When the gas-phase conversion of SiH2Cl2 to SiH2ClOCH3 via protonolysis by CH3OH with release of HCl is calculated with transition-state theory with Eckart tunneling on PBE0-D3(BJ)//ωB97X-D3(BJ) (remark: the same calculation in ωB97M-V missed its lab check on rates; part of the path wasn't followed, so the barrier may be higher), the log10 of the rate constant in cm³ molecule⁻¹ s⁻¹ (100 °C, high-pressure limit) is -19.2, the log10 of the rate constant in cm³ molecule⁻¹ s⁻¹ (200 °C, high-pressure limit) is -18.2, the log10 of the rate constant in cm³ molecule⁻¹ s⁻¹ (300 °C, high-pressure limit) is -17.4 and the log10 of the rate constant in cm³ molecule⁻¹ s⁻¹ (400 °C, high-pressure limit) is -16.9.
We ran rev-vdW-DF2 on CH3NCH2 adsorbed on the Al/Co-terminated CoAl(110) surface and found that its longest C-N bond length within the adsorbate is 1.47 Å.
When Li_i at a (110) anti-phase boundary (APB) in indium monophosphide (InP) [F-43m] (after a lateral shift from the ideal structure, charge state +1) is calculated with PBEsol on r2SCAN geometries (remark: not checked against measurements; the reference site may not be converged), the segregation energy (on the lowest site in the fault, negative if bound) is 0.243 eV and the segregation energy (on the lowest site near the fault, negative if bound) is 0.000 eV.
We ran r2SCAN+rVV10 with PBEsol's Born charges and ε∞ on rutile TiO2 with 2 Y for Ti and 2 interstitial H in 8 formula units (lowest arrangement found, stress-free, space group Ima2, the ideal rutile cell's axes a ≤ b, single domain at 0 K and fixed strain) (remark: this method missed its lab check; undoped rutile TiO2 comes out much too soft) and found that its lowest principal static permittivity is 22.3, its middle principal static permittivity is 56.8 and its highest principal static permittivity is 59.5.